Simulation summary

aqueous-phase hydrolysis of the Al-N linkage by H3O⁺ in the Al(OH)2(H2O)-NHAl(OH)2(H2O) cluster representing AlN, 3 more waters included explicitly, 1 mol dm⁻³ etchant, proceeds by hydrolysis / r2SCAN-D4/SMD//B3LYP-D4 (remark: this method missed its lab check; includes the metal's uptake of water; the metal may hold too few waters; forms with a further bridge, which can be much lower, were left out) / Gibbs free energy of the reactant complex relative to the separated reactants at 25 °C: -33.9 kJ/mol / relative Gibbs free energy of the Al–N cleavage TS at 25 °C (separated reactants = 0): 24.8 kJ/mol / ΔG(separated reactants → product complex) at 25 °C: -70.4 kJ/mol
Al5Mo in R-3c, 0.2 at.% excess Mo / PBEsol + transition-state theory with r2SCAN vibrations (remark: the same calculation in r2SCAN missed its lab check on diffusion in compounds; a lower path may exist) / Ea of the formula-unit net-transport diffusivity (not tracer) at 300 °C, ∥ c: 2.65 eV / base-10 logarithm of the formula-unit diffusion coefficient for net, non-tracer transport parallel to c, in cm²/s, at 100 °C: -38.5 / base-10 logarithm of the formula-unit diffusion coefficient for net, non-tracer transport parallel to c, in cm²/s, at 300 °C: -26.0 / base-10 logarithm of the formula-unit diffusion coefficient for net, non-tracer transport parallel to c, in cm²/s, at 400 °C: -22.6